DFT results

Calculations on FeCo9Ni2 (P3m1) with DFT-PBEsol yield a transverse elastic wave velocity in the polycrystal of 3.395 km/s and an elastic-constant Debye temperature TD of 516.4 K. With PET-OMat-S (machine-learned potential), we obtain for Ba4SbTe2I (Cmme) a transverse elastic wave velocity in the polycrystal of 1.696 km/s and an elastic-constant Debye temperature TD of 157.7 K. With DFT-PBEsol, we obtain for W2CoPt9 (P4/mmm) a transverse elastic wave velocity in the polycrystal of 2.327 km/s and an elastic-constant Debye temperature TD of 316.5 K. With BEEF-vdW, we obtain for SnGeSi4N8 (I-4) a transverse elastic wave velocity in the polycrystal of 5.054 km/s and an elastic-constant Debye temperature TD of 755.2 K. Calculations on TlAuCdS2 (P2/c) with DFT-PBEsol yield a transverse elastic wave velocity in the polycrystal of 0.957 km/s and an elastic-constant Debye temperature TD of 110.5 K. With hybrid DFT (HSE06), we obtain for RaO (F-43m) a transverse elastic wave velocity in the polycrystal of 1.174 km/s and an elastic-constant Debye temperature TD of 129.9 K. Calculations on TiRu4Al3 (Cmmm) with MACE-MPA-0 (machine-learned potential) yield a transverse elastic wave velocity in the polycrystal of 3.788 km/s and an elastic-constant Debye temperature TD of 521.0 K. With DFT-PBEsol, we obtain for Fe9Al2Si (P-3m1) a transverse elastic wave velocity in the polycrystal of 3.024 km/s and an elastic-constant Debye temperature TD of 448.9 K. Calculations on Y2Pt4PbGa (P312) with SevenNet-l3i5 (machine-learned potential) yield a transverse elastic wave velocity in the polycrystal of 1.588 km/s and an elastic-constant Debye temperature TD of 195.2 K. With DFT (r2SCAN), we obtain for Gd3Ag3Si2Ge (P-62m) a transverse elastic wave velocity in the polycrystal of 2.541 km/s and an elastic-constant Debye temperature TD of 305.9 K. Calculations on Pd2Ge (P4/nmm) with DFT (r2SCAN) yield a transverse elastic wave velocity in the polycrystal of 2.054 km/s and an elastic-constant Debye temperature TD of 276.7 K. Calculations on Hf3ZrSb2As2 (P-6m2) with PET-MAD-S 1.6 (machine-learned potential) yield a transverse elastic wave velocity in the polycrystal of 2.499 km/s and an elastic-constant Debye temperature TD of 296.2 K. With DFT-PBEsol, we obtain for Ga3Al3P4As2 (P3m1) a transverse elastic wave velocity in the polycrystal of 3.542 km/s and an elastic-constant Debye temperature TD of 424.1 K. With DFT (r2SCAN), we obtain for TiCr2Pt9 (P4/mmm) a transverse elastic wave velocity in the polycrystal of 2.396 km/s and an elastic-constant Debye temperature TD of 324.5 K. Calculations on ScBiO4 (Cmmm) with DFT (LDA) yield a transverse elastic wave velocity in the polycrystal of 3.292 km/s and an elastic-constant Debye temperature TD of 472.3 K. With DFT-PBEsol, we obtain for B19 MoIr (Pmma) a transverse elastic wave velocity in the polycrystal of 3.425 km/s and an elastic-constant Debye temperature TD of 464.6 K. Calculations on TaMn2B (Cmcm) with DFT-PBEsol yield a transverse elastic wave velocity in the polycrystal of 3.985 km/s and an elastic-constant Debye temperature TD of 596.8 K. With DFT (r2SCAN), we obtain for ZrMnPd6 (P4/mmm) a transverse elastic wave velocity in the polycrystal of 2.510 km/s and an elastic-constant Debye temperature TD of 336.2 K. Calculations on Al8P5As3 (Pm) with MACE-MPA-0 (machine-learned potential) yield a transverse elastic wave velocity in the polycrystal of 3.785 km/s and an elastic-constant Debye temperature TD of 452.3 K. Calculations on BiNi2GaO6 (R3) with DFT-PBEsol yield a transverse elastic wave velocity in the polycrystal of 2.805 km/s and an elastic-constant Debye temperature TD of 428.6 K. With DFT (r2SCAN), we obtain for Ag2FeCuSb2O8 (P-4) a transverse elastic wave velocity in the polycrystal of 1.627 km/s and an elastic-constant Debye temperature TD of 222.2 K. Calculations on RbKS5 (Cm) with DFT (r2SCAN) yield a transverse elastic wave velocity in the polycrystal of 1.357 km/s and an elastic-constant Debye temperature TD of 143.4 K. With DFT-PBEsol, we obtain for K2PbI4 (Imma) a transverse elastic wave velocity in the polycrystal of 1.312 km/s and an elastic-constant Debye temperature TD of 125.8 K. With DFT (r2SCAN), we obtain for Sc2FeZn4Ge2 (I4/mmm) a transverse elastic wave velocity in the polycrystal of 2.917 km/s and an elastic-constant Debye temperature TD of 376.3 K. With DFT-PBEsol, we obtain for Mn2Ti2CSi2 (I4/mmm) (keeping the Mn2Zr2CSi2 lattice) a transverse elastic wave velocity in the polycrystal of 4.074 km/s and an elastic-constant Debye temperature TD of 562.4 K. With MACE-MPA-0 (machine-learned potential), we obtain for Pb2Cd2SnSe5 (P-1) (ordered P-1 structure with 60% unlike-atom pairs) a transverse elastic wave velocity in the polycrystal of 1.649 km/s and an elastic-constant Debye temperature TD of 182.9 K. Calculations on Mn4GeTe5 (R-3m) with DFT-PBEsol (remark: not the ground state) yield a transverse elastic wave velocity in the polycrystal of 2.153 km/s and an elastic-constant Debye temperature TD of 249.5 K. With DFT (r2SCAN), we obtain for RbGdSeS (P2/m) a transverse elastic wave velocity in the polycrystal of 2.275 km/s and an elastic-constant Debye temperature TD of 242.4 K. With DFT-PBEsol, we obtain for CaAu3Ni2 (P6/mmm) a transverse elastic wave velocity in the polycrystal of 2.120 km/s and an elastic-constant Debye temperature TD of 272.6 K. Calculations on Fe6C3N2 (R-3m) (keeping the Al6C3N2 lattice) with DFT (r2SCAN) yield a transverse elastic wave velocity in the polycrystal of 2.932 km/s and an elastic-constant Debye temperature TD of 436.1 K. With DFT-PBEsol, we obtain for Li3PSe4 (Pmn21) a transverse elastic wave velocity in the polycrystal of 1.638 km/s and an elastic-constant Debye temperature TD of 193.9 K. Calculations on Ni9AuSn2 (P4/mmm) with DFT-PBEsol yield a transverse elastic wave velocity in the polycrystal of 2.636 km/s and an elastic-constant Debye temperature TD of 381.0 K.